{"formula": "tetragonal ordered AlAs0.75Sb0.25", "sg": "I-42m", "case": "Bi at the Sb position (BiSb), sublattice concentration 1/4", "xc": "r²SCAN-L", "substitution energy E_sub [eV]": 0.7}
{"formula": "rhombohedral Sn4ZnRh2", "sg": "R-3m", "case": "Cu at the Zn position (CuZn), sublattice concentration 1/4", "xc": "r²SCAN+SOC", "substitution energy E_sub [eV]": 0.3}
{"formula": "monoclinic ordered AgAlS0.5Te1.5", "sg": "C2", "case": "Br at the S position (BrS), sublattice concentration 1/4", "xc": "rev-vdW-DF2", "remark": "doubtful: it includes the strain energy of another functional's geometry", "substitution energy E_sub [eV]": 1.6}
{"formula": "cubic Ba3SiO5", "sg": "P-43m", "case": "Sb at the Si position (SbSi), sublattice concentration 1/4", "xc": "OFR2", "remark": "doubtful: it includes the strain energy of another functional's geometry", "substitution energy E_sub [eV]": 6.4}
{"formula": "tetragonal SnPd5P", "sg": "P4/mmm", "case": "Ge at the Sn position (GeSn), sublattice concentration 1/4", "xc": "OFR2", "remark": "doubtful: it includes the strain energy of another functional's geometry", "substitution energy E_sub [eV]": 0.7}
{"formula": "trigonal CrMo7N8", "sg": "P3m1", "case": "Bi at the Mo position (BiMo) (site 3 of 3), sublattice concentration 1/14", "xc": "r²SCAN+rVV10", "substitution energy E_sub [eV]": 6.0}
{"formula": "L11 PtCu", "sg": "R-3m", "case": "Pb substituting for Pt, 1 in 16", "xc": "HSE06", "substitution energy E_sub [eV]": 1.1}
{"formula": "stannite InZn2CuS4", "case": "Ga at the Zn position (GaZn), sublattice concentration 1/8", "xc": "MACE-MPA-0 (machine-learned potential)", "substitution energy E_sub [eV]": 0.5}
{"formula": "triclinic MoSCl3", "sg": "P-1", "case": "Se at the Cl position (SeCl) (site 2 of 3), sublattice concentration 1/24", "xc": "rVV10", "substitution energy E_sub [eV]": 1.2}
{"formula": "Nb4C2SiGe", "sg": "P-6m2", "case": "P substituting for C, 1 in 8", "xc": "vdW-DF", "remark": "doubtful: it includes the strain energy of another functional's geometry", "substitution energy E_sub [eV]": 0.9}
{"formula": "cubic IrMgLi2", "sg": "P-43m", "case": "Ca at the Mg position (CaMg) (next to 4 Ir, 4 Li and 6 Mg), sublattice concentration 1/8", "xc": "r2SCAN", "substitution energy E_sub [eV]": 0.5}
{"formula": "tetragonal Ir3Si", "sg": "I4/mcm", "case": "Zn at the Si position (ZnSi), sublattice concentration 1/8", "xc": "HSE06", "remark": "doubtful: it includes the strain energy of another functional's geometry", "substitution energy E_sub [eV]": 2.4}
{"formula": "hexagonal WC", "sg": "P-6m2", "case": "Zr substituting for W, 1 in 18", "xc": "MACE-MPA-0 (machine-learned potential)", "substitution energy E_sub [eV]": 0.4}
{"formula": "In3PAsSb", "sg": "P-4m2", "case": "Ge substituting for In (next to 2 As and 2 P), 1 in 12", "xc": "AM05", "remark": "doubtful: it includes the strain energy of another functional's geometry", "substitution energy E_sub [eV]": 0.9}
{"formula": "orthorhombic Sn4AgIr3Ba2", "sg": "C222", "case": "Bi at the Sn position (BiSn) (site 1 of 3), sublattice concentration 1/12", "xc": "HSE06", "substitution energy E_sub [eV]": 0.4}
{"formula": "tetragonal Sr3SiO5", "sg": "P4/ncc", "case": "Se at the O position (SeO) (5-fold site), sublattice concentration 1/20", "xc": "r2SCAN", "substitution energy E_sub [eV]": 3.2}
{"formula": "monoclinic In9Cu11", "sg": "P2/m", "case": "Cd at the In position (CdIn) (site 1 of 5), sublattice concentration 1/18", "xc": "r2SCAN", "substitution energy E_sub [eV]": -0.1}
{"formula": "monoclinic Ni5Pt3", "sg": "C2/m", "case": "Au at the Ni position (AuNi) (next to 9 Ni and 3 Pt), sublattice concentration 1/15", "xc": "r2SCAN", "substitution energy E_sub [eV]": 0.3}
{"formula": "SrZn11", "sg": "I41/amd", "case": "Ag substituting for Zn (site 3 of 3), 1 in 22", "xc": "HSE06", "substitution energy E_sub [eV]": 0.0}
{"formula": "Sc3RhAl3Si2", "sg": "P-62m", "case": "Zn substituting for Al, 1 in 9", "xc": "MACE-MPA-0 (machine-learned potential)", "substitution energy E_sub [eV]": 0.5}
{"formula": "trigonal ordered PtSe1.75Te0.25", "sg": "P3m1", "case": "Cl at the Se position (ClSe) (site 1 of 7), sublattice concentration 1/21", "xc": "r²SCAN+D3(BJ)", "substitution energy E_sub [eV]": 0.4}
{"formula": "monoclinic ordered Ga0.5Al0.5As0.875Sb0.125", "sg": "Cm", "case": "Ge at the Al position (GeAl) (site 4 of 4), sublattice concentration 1/8", "xc": "r2SCAN", "substitution energy E_sub [eV]": 2.0}
{"formula": "orthorhombic SnCaO3", "sg": "Pnma", "case": "Se at the O position (SeO) (next to 2 Ca and 2 Sn), sublattice concentration 1/24", "xc": "HSE06", "substitution energy E_sub [eV]": 4.8}
{"formula": "tetragonal ordered Cd0.25Zn0.75Se", "sg": "P-4m2", "case": "S at the Se position (SSe) (next to 4 Zn), sublattice concentration 1/16", "xc": "HSE06", "substitution energy E_sub [eV]": -0.1}